{"formula": "fluorinated β-Ga2O3(010) (rearranged, terminal + bridging F) with 4.4 HF/nm² adsorbed", "case": "removal of one surface atom as H2O(g), surface area of 1.37 nm² per cell", "xc": "r2SCAN+rVV10", "remark": "not checked against measurements; a rebuilt layer, which a real surface needn't reach; an upper bound", "removal energy of the most easily removed site found, with surface species providing any ligands [eV]": 1.85}
{"formula": "polar Pca2₁ ZrO2 with cation-site fractions of 3.12% Gd and 3.12% Nb", "case": "no applied stress, one quasirandom Zr30GdNbO64 supercell, lowest-energy route found for polarity inversion of 32 f.u., path unconstrained", "xc": "DFT (r2SCAN)", "remark": "not checked against measurements", "ferroelectric switching energy barrier [meV per formula unit]": 31.0}
{"formula": "amorphous indium gallium zinc oxide with an atomic ratio of In:Ga:Zn = 1:1:2", "case": "Ga atom (bonded to 4 O; 3.95 Å from the defect) at an O vacancy (charge +2; the missing O was bonded to 2 Ga and 1 Zn; nearest metals Zn at 1.9 Å, Ga at 2.2 Å, Zn at 2.5 Å, Zn at 2.6 Å and Ga at 2.9 Å)", "xc": "DFT (r2SCAN)", "remark": "such values missed their lab check; a learned potential made the glass; includes a lasting rearrangement of the glass", "⁷¹Ga quadrupolar coupling constant C_Q [MHz]": -9.7, "asymmetry parameter η of the electric field gradient tensor": 0.50}
{"formula": "an isolated pair of neutral Mg and Cu atoms", "case": "lowest electronic state found", "xc": "scalar-relativistic r2SCAN", "excitation energy from the lowest to the next electron configuration found at 0.5 Å [eV]": 0.51, "excitation energy from the lowest to the next electron configuration found at 0.8 Å [eV]": 0.25, "excitation energy from the lowest to the next electron configuration found at 0.9 Å [eV]": 0.46, "excitation energy from the lowest to the next electron configuration found at 1 Å [eV]": 0.20, "excitation energy from the lowest to the next electron configuration found at 1.1 Å [eV]": 0.11, "excitation energy from the lowest to the next electron configuration found at 1.2 Å [eV]": 0.36}
{"formula": "Hf-doped wurtzite AlN with Hf on 18.8% of cation sites and charge-compensating vacancies on 6.25% of cation sites", "case": "stress-free, single Al36Hf9N48 special quasirandom structure, collective polarization reversal through the hexagonal-BN-like intermediate", "xc": "DFT (r2SCAN)", "remark": "the same calculation in r2SCAN+rVV10 missed its lab check; real films switch at far lower fields", "intrinsic Ec from the steepest slope of the path (forward) [MV/cm]": 14.3, "theoretical intrinsic coercivity from the steepest slope of the polarization-reversal path, backward [MV/cm]": 16.1}
{"formula": "CuCl2(001)", "case": "ligand transfer Cl* + Zn(C2H5)2 → C2H5* + ZnCl(C2H5), which hands C2H5 to a top Cu atom (originally bonded to 4 Cl), 1.67 nm² cell", "xc": "rev-vdW-DF2//r2SCAN+rVV10", "remark": "r2SCAN+rVV10 missed its lab check on barriers; a barrierless path may exist; a higher saddle may lie on the way; a lower magnetic state may exist; a spin crossing wasn't calculated; its electronic state is in doubt", "energy barrier from the adsorbed state [eV]": 1.09, "ETS relative to the separated reactants [eV]": -0.07, "reverse barrier from the adsorbed products [eV]": 1.07}
{"formula": "breakdown of CHCHC already adsorbed on ruthenium (0001) into CHC* and CH*", "xc": "RPBE//rev-vdW-DF2", "ETS − EIS, with the adsorbed reactant as initial state [eV]": 0.94}
{"formula": "gas-phase reaction W(NEt2)6 + H2O → W(NEt2)5(OH) + HNEt2", "xc": "PBE0-D3(BJ)", "remark": "not checked against measurements", "ΔH_rxn at 298 K [kJ/mol]": -73.0, "reaction entropy change at 298 K, 1 bar [J/(mol K)]": 67}
{"formula": "fluorine-doped silicate glass (SiOF) with 7 at% F (Si36F8O68 supercell)", "case": "reaction Si-O + HF → Si-F + H-O of one molecule with one Si-O bond, attack on the Si of an SiO4 unit at one 1.63 Å bond chosen for a low saddle point, leaving O shared by 2 Si with a bridging angle of 132°", "xc": "rev-vdW-DF2 on r2SCAN+rVV10 geometries", "remark": "the same calculation in r2SCAN+rVV10 missed its lab check on reaction energies; the glass is a bond-switching model", "reaction energy relative to the gas-phase molecule and the pristine glass (negative = exothermic) [eV]": 0.25}
{"formula": "germanium-doped Hf0.5Zr0.5O2 in the polar Pca2_1 phase, Ge on 18.8% of cation sites", "case": "zero stress, one Hf13Zr13Ge6O64 special quasirandom structure (SQS)", "xc": "DFT-PBEsol", "remark": "the polar phase is strongly distorted; the cell is held, and may deform if free", "εr^S (static, mean)": 35.1, "εa at fixed strain (static, long axis)": 20.4, "strain-clamped static dielectric constant εbb": 39.3, "clamped static relative permittivity along the polar axis c": 45.8}
{"formula": "NH-precovered Mo(110) (5.3 NH per nm²) with adsorbed MoCl5", "case": "in-plane cell area 1.12 nm²", "xc": "RPBE//rev-vdW-DF2", "remark": "the same calculation in rev-vdW-DF2 missed its lab check on clean surfaces; the layer rearranges into a higher form than its reference, and a lower one may exist; an adsorbed state may be short-lived; it may split as it lands", "E_ads (negative if bound) [eV]": -3.67, "coverage-induced change in adsorption energy from the clean surface (positive if weaker) [eV]": 0.42}
{"formula": "the reaction W(N(CH3)2)2* + H* → W(N(CH3)2)* + HN(CH3)2* on W(110)", "xc": "rev-vdW-DF2", "remark": "this method puts whole depositions too far uphill", "energy of reaction with all species adsorbed separately [eV]": 1.60}
{"formula": "gaseous GaH(NMe2)2", "case": "name: bis(dimethylamido)hydridogallium", "xc": "ωB97M-V//ωB97X-D3(BJ)", "positive-ion energy change on relaxing from the neutral's geometry [eV]": -0.28}
{"formula": "amorphous MoO3 with 4.1 OH per nm² (a model of molybdenum's native oxide), carrying the product of Mo(CO)6 → Mo(CO)5* + CO", "case": "reaction Mo(CO)5* + H2 → Mo(CO)5(H2) (which leaves the surface), 1.46 nm² cell, gas at 10 Pa", "xc": "transition-state theory on r2SCAN+rVV10", "remark": "not checked against measurements; from a constrained structure, not a true saddle; one patch of a glass that a learned potential made; the precursor's own reaction is doubtful; with estimated vibrations", "Arrhenius activation energy for reaction from the adsorbed state (250 °C) [eV]": 0.68, "base-10 logarithm of the Arrhenius A factor for reaction from the adsorbed precursor state in s⁻¹ at 250 °C": 12.3, "common logarithm of the forward reaction rate coefficient (per second, from the adsorbed state) at 250 °C": 5.8, "log10 of the reaction probability at 250 °C": -7.3}
{"formula": "Rh-terminated Pnma Rh2Si(001) with a flat, clean surface", "case": "surface termination: first layer 0.66 Å above second layer ((Si)), primitive in-plane cell", "xc": "DFT (r2SCAN)", "remark": "not checked against measurements", "interband reflection probability of electrons": 0.30}
{"formula": "H-terminated Si(100)-(2×1) (one H per dimer atom)", "case": "band of the rock of CH3 bonded to Si (the highest in wavenumber of 3 such; 3 modes per cell) at the reacting site after the step Si-H* + SiMe3Cl → Si-SiMe3* + HCl, in-plane cell area of 1.2 nm²", "xc": "r2SCAN+rVV10", "remark": "not checked against measurements; this method's intensities are noisy on Si and Ge, and weak ones by twofold or more; the product may have lower forms", "out-of-plane IR intensity per cell [km/mol]": 77}
{"formula": "β-Si3N4", "sg": "P63/m", "case": "P on Si's site next to a vacancy of N, charge -3, spin 1/2, on the N site with 3 Si at a mean 1.74 Å, about Cs symmetry, nucleus: Si with 3 N at 1.75 to 1.77 Å and 1 P at 2.16 Å, 2.16 Å from the atom with the most spin, mean of 2 alike", "xc": "hybrid DFT (HSE06)", "remark": "its atoms moved far from the named sites; the isotropic part lacks core polarization", "smallest-magnitude principal value of the ²⁹Si hyperfine tensor [MHz]": -2.92, "intermediate-magnitude principal value of the ²⁹Si hyperfine tensor [MHz]": 7.51, "²⁹Si principal hyperfine coupling constant of largest magnitude [MHz]": 10.2}
{"formula": "4H-silicon carbide", "case": "B_C, orientation-averaged, quasicubic carbon position in the 4H lattice, uncharged, 1 unpaired e⁻", "xc": "r2SCAN + T-matrix and Boltzmann transport", "remark": "this method missed its lab check; leaves out scattering by the defect's spin or reorientation; rough, as its electronic state depends on the k-points; the force constants are rough", "phononic thermal conductivity at 300 K with 1 × 10¹⁷ defects per cubic centimeter [W/m·K]": 428, "300 K lattice thermal conductivity at a defect density of 1E18 cm-3 [W/m·K]": 421, "κL at 300 K with 1 × 10¹⁹ defects/cm³ [W/m·K]": 368, "κ_latt(300 K) at a defect concentration of 1×10²⁰ cm⁻³ [W/m·K]": 213}
{"formula": "ZnInGaO4 (indium gallium zinc oxide)", "sg": "R3m, rhombohedral", "case": "H_i, ordered structure, charge state +1, phonon-carrier scattering neglected, defect concentration 1×10²⁰ cm⁻³, directionally averaged", "xc": "PBEsol (partly with r2SCAN force constants) + T-matrix and Boltzmann transport", "remark": "the same calculation in r2SCAN missed its lab check on dopants that give free carriers; the defect's scattering is probably a little low; the real, disordered material conducts heat much less well; probably a little high, from the phonon mesh; rough, as an atom is too loosely held to be harmonic", "lattice thermal conductivity suppression (1 − κL/κL,0) at 300 K [%]": 28, "defect-induced thermal resistivity at 300 K [m K/kW]": 16}
{"formula": "zircon-type hafnium silicate", "case": "Si_Hf, charge -1, spin 1/2, about C1 symmetry, nucleus: O with 2 Si at 1.65 to 1.75 Å and 1 Hf at 2.35 Å, 1.75 Å from the atom with the most spin", "xc": "DD-PBE0 on HSE06 geometries", "isotropic part of the ¹⁷O hyperfine tensor [MHz]": -78.4, "anisotropic ¹⁷O hyperfine coupling constant b (A∥ = a + 2b) [MHz]": -7.70, "CQ(¹⁷O) [MHz]": -5.03, "atomic spin population (Voronoi partitioning) [electrons]": 0.049}
{"formula": "gas-phase reaction SnMe3(SiMe3) → SnMe3 + SiMe3", "xc": "r2SCAN-D4//PBE0-D3(BJ)", "DH_298 (bond dissociation enthalpy) [kJ/mol]": 260.2}
{"formula": "rocksalt tin monophosphide", "xc": "RPBE", "remark": "not checked against measurements", "electron-phonon coupling constant λ": 0.600, "electron–phonon transport coupling parameter": 0.692, "logarithmic average phonon frequency ω_log [meV]": 17.8}
{"formula": "uncovered (0001) face of cobalt", "case": "intact adsorbed iPrOH, coverage 1.19 × 10¹⁴ cm⁻²", "xc": "r2SCAN on r2SCAN+rVV10 geometries", "work function with the adsorbate present [eV]": 3.89}
{"formula": "wurtzite Al0.75Sc0.25N with O on 12.5% of the anion sites and compensating vacancies on 4.17% of the cation sites", "case": "stress-free, one quasi-random Al34Sc12N42O6 cell, uniform polarization reversal through the layered hexagonal structure", "xc": "DFT (r2SCAN)", "half the switched polarization along c [μC cm⁻²]": 106.9}